Computed values

When orthorhombic Ge1 V5 (No. 65) is calculated with PBEsol+DMFT at 600 K with a fixed double counting, the share of the density of states projected onto magnetic ions at the poorer gap edge in dynamical mean-field theory (0 if there is no gap or a wide band sets it) is 0.00 %.

We ran PBEsol on trigonal Ga1 Gd1 Ge2 Zn1 (No. 156) and found that its E_form is -0.43 eV per atom.

When the monoclinic O7 Sc2 Ti2(1 1 1) surface (No. 12) is calculated with r2SCAN, the VBM depth below vacuum is 6.93 eV.

We ran r²SCAN+DMFT at 600 K with a fixed double counting, paramagnetic on monoclinic Co2 Ni5 (No. 15) and found that its gap in the paramagnetic DMFT spectral function is 0.0 eV, its largest instantaneous local magnetic moment along one axis from DMFT is 1.63 Bohr magnetons and its DMFT long-time local moment along one axis in the paramagnetic state, maximum over sites is 0.96 Bohr magnetons.